Calculated properties

According to r²SCAN+SOC, HgCd3S4 [Pmn21] has an intrinsic electrical conductivity in the a direction divided by the relaxation time at 600 K of 6.1e-05 ×10¹⁸ per Ω m s, a ratio of b-axis electrical conductivity to relaxation time at 600 K without doping of 6e-05 ×10¹⁸ per Ω m s and a ratio of c-axis electrical conductivity to relaxation time at 600 K without doping of 6.3e-05 ×10¹⁸ per Ω m s.

At the HSE06+SOC level, loellingite iron diarsenide shows an undoped electrical conductivity over relaxation time at 600 K of 3.7e-05 ×10¹⁸ per Ω m s and an undoped electrical conductivity over relaxation time at 900 K of 0.0049 ×10¹⁸ per Ω m s.